Computed values

formula & symmetry & case & theory & remark & result \\
\hline
Pd2ZnIn & P4/mmm & point defect Cd_In, 1 in 8 & r²SCAN+D3(BJ) & - & mean density of states in a window of roughly ±0.4 eV centred on E_F 0.359 states/eV per atom \\
MgLa2Zn3In4 & C222 & - & r²SCAN+rVV10+SOC & - & mean density of states in a window of roughly ±0.4 eV centred on E_F 0.326 states/eV per atom \\
CrRuIr6 & P4/mmm & point defect Ni_Ru, 1 in 4 & DFT-r2SCAN & doubtful & mean density of states in a window of roughly ±0.4 eV centred on E_F 0.851 states/eV per atom; spin polarization near E_F 12.36 %; total spin magnetic moment of the cell 5.771 μ_B; largest single-site spin moment (m_max) 2.471 μ_B \\
ordered InP0.5As0.5 & P4/mmm & point defect Sb_As, 1 in 8 & HSEsol & - & mean density of states in a window of roughly ±0.4 eV centred on E_F 0.440 states/eV per atom \\
Rb5Hg19 & I4/m & - & DFT-r2SCAN & - & mean density of states in a window of roughly ±0.4 eV centred on E_F 0.353 states/eV per atom \\
NbFePd14 & P4/mmm & - & DFT-PBEsol & - & mean density of states in a window of roughly ±0.4 eV centred on E_F 1.051 states/eV per atom; spin polarization near E_F -9.25 %; largest single-site spin moment (m_max) 3.309 μ_B \\
SnGeIn4Te8 & C2/m & - & LDA (VWN) & - & mean density of states in a window of roughly ±0.4 eV centred on E_F 0.308 states/eV per atom \\
SrNi2Si2N & I4/mmm & neutral Ni vacancy, 30-atom cell & DFT-HSE06 & - & mean density of states in a window of roughly ±0.4 eV centred on E_F 0.236 states/eV per atom \\
LaRh2NiGa4 & R-3m & - & DFT-HSE06 & - & mean density of states in a window of roughly ±0.4 eV centred on E_F 0.365 states/eV per atom \\
4Ha-TaSe2 & - & - & rVV10 & - & mean density of states in a window of roughly ±0.4 eV centred on E_F 0.676 states/eV per atom \\
Co2AuSn4 & R-3m & point defect Cu_Co, 1 in 8 & LAK & - & mean density of states in a window of roughly ±0.4 eV centred on E_F 0.464 states/eV per atom \\
ZrFe5Ga7 & C2 & point defect V_Ga⁰ (next to 4 Fe and 6 Ga), 26-atom cell & rMS-RPBEl & - & mean density of states in a window of roughly ±0.4 eV centred on E_F 0.558 states/eV per atom; spin polarization near E_F -15.20 %; total spin magnetic moment of the cell 20.29 μ_B; largest single-site spin moment (m_max) 2.501 μ_B \\
Pt4Au & C2/m & - & HISS & - & mean density of states in a window of roughly ±0.4 eV centred on E_F 0.820 states/eV per atom \\
VSe & P63/mmc & - & DFT-PBEsol & not the ground state & mean density of states in a window of roughly ±0.4 eV centred on E_F 0.994 states/eV per atom; spin polarization near E_F 45.90 %; largest single-site spin moment (m_max) 1.824 μ_B \\
Ru2Rh3CoAl6 & I4/mmm & point defect Co_Rh⁰ (site 1 of 2), 24-atom cell & r²SCAN-L & doubtful & mean density of states in a window of roughly ±0.4 eV centred on E_F 0.305 states/eV per atom \\
TiAl3 & I4/mmm & - & mBEEF & - & mean density of states in a window of roughly ±0.4 eV centred on E_F 0.367 states/eV per atom \\